Within LAK, SSe3Sn5Te in I4mm (remark: doubtful: it includes the strain energy of another functional's geometry) is found to have a formation energy of -0.27 eV per atom. Within vdW-DF-C09, Cd2HgS3 in I4/mmm (remark: doubtful: it includes the strain energy of another functional's geometry) is found to have a formation energy of -0.60 eV per atom.